We ran DFT-PBEsol on the (001) face of RbSb2Se4 [P-1] (film 9.3 angstroms in thickness) and found that its ionization potential is 4.98 eV.